Simulation summary

Formula & Symmetry & Theory & Result \\
\hline
Ru5VNb2B2 & P4/mbm, no. 127 & DFT-r2SCAN & shortest Ru–B bond length 2.17 Å; shortest V–Ru bond length 2.55 Å; shortest Nb–B bond length 2.63 Å \\
Co2CeBr8 & C2/c, no. 15 & r²SCAN+U+rVV10 & shortest Co–Br bond length 2.31 Å; shortest Ce–Br bond length 2.80 Å \\
In3Rh2Ti3 & P-62m, no. 189 & DFT-r2SCAN & shortest Ti–Rh bond length 2.67 Å; shortest Rh–In bond length 2.84 Å \\
GaIn2Ag & Amm2, no. 38 & DFT-r2SCAN & shortest Ag–Ga bond length 2.69 Å; shortest In–Ga bond length 2.78 Å; shortest Ag–In bond length 2.80 Å \\
Nb6VZn & I4/mmm & DFT-r2SCAN & shortest Nb–V bond length 2.79 Å; shortest Nb–Zn bond length 2.79 Å; nearest-neighbour spacing d(Nb–Nb) 2.81 Å \\
Ni6FeGe & P4/mmm, no. 123 & DFT-r2SCAN & shortest Fe–Ni bond length 2.48 Å; nearest-neighbour spacing d(Ni–Ni) 2.48 Å; shortest Ni–Ge bond length 2.50 Å \\
AlGa3PtNi3 & R3, no. 146 & DFT-r2SCAN & shortest Ni–Ga bond length 2.40 Å; shortest Ni–Al bond length 2.43 Å; shortest Pt–Al bond length 2.48 Å \\
CrLaAsO & P4/nmm, no. 129 & DFT-r2SCAN & shortest La–O bond length 2.38 Å; shortest Cr–As bond length 2.53 Å \\
SnBa2TeS5 & Cmc21, no. 36 & r²SCAN+rVV10 & shortest Te–S bond length 2.41 Å; shortest Sn–S bond length 2.44 Å; shortest Ba–S bond length 3.18 Å \\
PrRe4Si2 & Cmmm & DFT-r2SCAN & nearest-neighbour spacing d(Si–Si) 2.52 Å; shortest Re–Si bond length 2.53 Å; shortest Pr–Si bond length 3.20 Å \\
Al8CuY2 & P4/mmm, no. 123 & DFT-r2SCAN & shortest Cu–Al bond length 2.52 Å; nearest-neighbour spacing d(Al–Al) 2.69 Å; shortest Y–Al bond length 2.97 Å \\
ZnMn3La2Ge4 & P-4m2, no. 115 & DFT-r2SCAN & shortest Mn–Ge bond length 2.55 Å; shortest Zn–Ge bond length 2.55 Å; shortest La–Ge bond length 3.26 Å \\
MnS5F & P1 & r²SCAN+rVV10 & nearest-neighbour spacing d(S–S) 2.00 Å; shortest Mn–F bond length 2.10 Å \\
Bi2SnIn2Au7 & C2/m, no. 12 & DFT-r2SCAN & shortest Au–In bond length 2.67 Å; shortest Au–Bi bond length 2.93 Å; shortest Au–Sn bond length 2.93 Å \\
Rb2CuAuBr6 & I4/mmm & r²SCAN+rVV10 & shortest Cu–Br bond length 2.32 Å; shortest Au–Br bond length 2.50 Å; shortest Rb–Br bond length 3.73 Å \\
Au2Pd3B & Immm, no. 71 & DFT-r2SCAN & shortest Pd–B bond length 2.08 Å; shortest Pd–Au bond length 2.81 Å \\